Calculated properties

| crystal | symmetry | system | method | remark | result | observed |
|---|---|---|---|---|---|---|
| Si: silicon with 1 B added and 3 Si removed, structure 4d1651 | - | - | Our DFT code (PBEsol) | - | energy from the start -1.07 eV | - |
| CuZnF<sub>3</sub> | #167 | - | r2SCAN | - | formation energy -1.93 eV/atom | - |
| CdP<sub>2</sub>O<sub>6</sub> | #82 | ion: Mn2+ | r²SCAN+U, scaled to measurement | - | energy of Mn²⁺'s emission from r2SCAN+U 2.46 eV | - |
| gugiaite (Ca<sub>2</sub>BeSi<sub>2</sub>O<sub>7</sub>) | - | - | r2SCAN | - | elongation of the equilibrium shape 1; flatness of the equilibrium shape 1; share of the equilibrium shape on its main form of face 62 %; mean surface energy of the equilibrium shape 1.25 J/m²; formation energy of a 5 nm particle -3.124 eV per atom; sphericity of the equilibrium shape 0.94 | - |
| 3.5 nm HfO<sub>2</sub>/3.2 nm SiO<sub>2</sub> stack with a 4-fold coordinated vacancy next to silicon in the HfO<sub>2</sub> | - | - | HSE06 defect levels and relaxation energies in a Poisson and trap-rate device model | - | memory window 4.47 V; log10 of the retention time in s 7.83; log10 of the erase time in s -0.303 | - |
| body-centered cubic Ag<sub>3</sub>PO<sub>4</sub> | - | - | DD-RSH-CAM with spin-orbit coupling | - | calculated band gap 3.09 eV | - |
| alpha-Ba<sub>2</sub>P<sub>2</sub>O<sub>7</sub> | - | - | r2SCAN | - | density 4.10 g/cm³; energy above competing phases -25 meV/atom; cohesive energy 5.81 eV/atom | density 3.9 g/cm³ (orthorhombic, 293 K) |
| BAs–BP alloy (10% BP) doped with Be to 10^18.75 cm⁻³, grown at 900 °C, anion share 0.25 and a hydrogen partial pressure of 10^−3 bar, with a post-growth anneal at 575 °C | - | - | VASP (PBEsol with hybrid band edges) | in holes, at the solubility limit | log10 of the doping limit per cm³ 19.15 | - |